First-principles data

Compound  Symmetry  Case  lab value  Theory  Result
CoTi  Pnma, orthorhombic  (100) surface plane, film 13.0 angstroms in thickness  -  MACE-MPA-0 (machine-learned potential)  surface energy 2.3 J m⁻²
Mn$_{3}$B$_{4}$  C2/m, monoclinic  -  Mn3B4 (Immm): ordered moment 0.44 μB (powder, for Mn, Mn at 4(g) site, neutron diffraction)  HISS  density of electronic states g(E) within roughly 0.4 eV on either side of the Fermi level 0.191 states/eV per atom; spin polarisation of the electronic states near the Fermi level -5.20 %; largest local magnetic moment (spin contribution) 3.438 μ_B
CuY$_{2}$Mg$_{3}$  R$\bar{3}$m, rhombohedral  -  -  hybrid DFT (HSE06)  density of electronic states g(E) within roughly 0.4 eV on either side of the Fermi level 0.662 states/eV per atom
Co$_{2}$RhNb  P4/mmm, tetragonal  Fe atom occupying a Rh lattice site ($\mathrm{Fe_{Rh}}$), 1 out of 8  -  DFT (r2SCAN)  energy of substitution -0.3 eV